crystal, symmetry, case, functional, remark, result
Y3Zr2N4, P-3m1, -, rev-vdW-DF2, -, calculated band gap 0.00 eV
tetragonal ordered BeTe0.75Se0.25, P-4m2, -, r²SCAN+rVV10, -, lattice thermal conductivity in its best direction at 300 K by the Boltzmann equation in r2SCAN 46.95 W/(m K)
monoclinic Th4B2C5, C2/m, -, r2SCAN meta-GGA, -, density 9.71 g/cm³; energy above competing phases -5 meV/atom; cohesive energy 7.26 eV/atom; states at Fermi level 0.18 per eV per atom
orthorhombic Ir5CrMo2, Amm2, -, r2SCAN meta-GGA, -, density 17.55 g/cm³; energy above competing phases 47 meV/atom; cohesive energy 6.58 eV/atom; states at Fermi level 0.63 per eV per atom
monoclinic HgGd2O4, C2/m, -, Boltzmann equation in the hybrid HSE06, without scattering by spins, ratio of the best direction's lattice thermal conductivity to the worst's at 300 K by the Boltzmann equation in HSE06 1.49; lattice thermal conductivity in HSE06 at 300 K in the worst direction 3.71 W/(m K); mean lattice thermal conductivity at 300 K by the Boltzmann equation in HSE06 4.69 W/(m K)
hexagonal lanthanum oxysulphide, P-3m1, "temperature: 300, grain: 20, mass of: O, mass: 4.0", "Boltzmann equation in r²SCAN, with O's mass set to 4", -, "mean lattice thermal conductivity at 300 K by the Boltzmann equation in r2SCAN, with one element's mass changed 16.06 W/(m K); lattice thermal conductivity in its best direction at 300 K by the Boltzmann equation in r2SCAN, with one element's mass changed 18.12 W/(m K); lattice thermal conductivity in its worst direction at 300 K by the Boltzmann equation in r2SCAN, with one element's mass changed 11.93 W/(m K); ratio of the best direction's lattice thermal conductivity to the worst's at 300 K by the Boltzmann equation in r2SCAN, with one element's mass changed 1.52; mean lattice thermal conductivity with one isotope of each element at 300 K by the Boltzmann equation in r2SCAN, with one element's mass changed 16.10 W/(m K); mean width of the phonons, as a share of their frequency, at 300 K by the Boltzmann equation in r2SCAN, with one element's mass changed 0.90 %"
TiIrBe2, Fm-3m, -, r2SCAN meta-GGA, -, volume 11.3 Å³/atom
monoclinic Zr6C2N (10-1), C2/m, -, r2SCAN meta-GGA, -, surface energy 1.71 J/m2